Calculated properties

| formula | system | functional | result |
|---|---|---|---|
| gaseous Ti(allyl)Cl3 | name: (allyl)trichlorotitanium | ωB97X-D3(BJ) | smallest titanium–carbon internuclear separation (central atom to ligand) 2.147 Å; max. central atom-ligand distance d(Ti-C) 2.438 Å; smallest titanium–chlorine internuclear separation (central atom to ligand) 2.197 Å; max. central atom-ligand distance d(Ti-Cl) 2.210 Å; smallest angle subtended at titanium by two bonded chlorine atoms 103 °; maximum Cl-Ti-Cl angle 117 ° |
| gaseous TiCp(NMe2) | name: (cyclopentadienyl)(dimethylamido)titanium | ωB97X-D3(BJ) | smallest titanium–carbon internuclear separation (central atom to ligand) 2.308 Å; max. central atom-ligand distance d(Ti-C) 2.421 Å; Ti–N distance 1.929 Å; Cp(centroid)–Ti–N 157 ° |
| gaseous TiMe4⁺ | doublet, rearranged, cation of: tetramethyltitanium | ωB97X-D3(BJ) | Ti-C distance (min.) 2.023 Å |
| gaseous Ti(MeCp)I3⁻ | doublet, anion of: triiodo(methylcyclopentadienyl)titanium | ωB97X-D3(BJ) | smallest titanium–carbon internuclear separation (central atom to ligand) 2.309 Å; max. central atom-ligand distance d(Ti-C) 2.379 Å; smallest titanium–iodine internuclear separation (central atom to ligand) 2.673 Å; max. central atom-ligand distance d(Ti-I) 2.697 Å; smallest angle subtended at titanium by two bonded iodine atoms 98 °; maximum I-Ti-I angle 106 ° |
| gaseous TiCpBr3 | name: tribromo(cyclopentadienyl)titanium | ωB97X-D3(BJ) | smallest titanium–carbon internuclear separation (central atom to ligand) 2.314 Å; max. central atom-ligand distance d(Ti-C) 2.332 Å; center–ligand internuclear distance R(Ti–Br) 2.356 Å; smallest angle subtended at titanium by two bonded bromine atoms 103 °; maximum Br-Ti-Br angle 104 °; Br-Ti-Cp angle (min.) 115 ° |